DFT results

crystal	case	method	remark	apparent activation energy along the proposed path, relative to the reactant in the gas phase [eV]
surface reaction MoCl₅_ads → MoCl₄_ads + Cl_ads on Mo(110) with 10.7 × 10¹⁴ cm⁻² of preadsorbed Si	supercell area of 1.12 nm²	r²SCAN+rVV10//rev-vdW-DF2	the same calculation in rev-vdW-DF2 missed its lab check on clean surfaces' barriers; no saddle, as the path falls straight to the products	-3.30
the reaction O2* → 2 O* on Ru(0001) precovered with 5.9 C2H5 per nm²	1.02 nm² cell	RPBE//rev-vdW-DF2	any barrier to entering the layer is left out; no saddle was found on the path	-0.87